According to PW6B95-D3(BJ)//ωB97X-D3(BJ), the gas-phase reaction Si(CH3)3(NHSi(CH3)3) + Si(OH)(OSiH3)3 → Si(OH)(CH3)3 + Si(CH3)3(NHSi(OSiH3)3) (second reactant: a molecular model of a lone silanol; surface modeled: silica) (remark: not checked against measurements) has a heat of reaction ΔH at 298 K of -10.9 kJ mol⁻¹.
At the r2SCAN+rVV10//rev-vdW-DF2 level, hexagonal ZrP [P63/mmc] (remark: not checked against measurements) shows a formation enthalpy (from solid Zr and black phosphorus) of -1.58 eV/atom.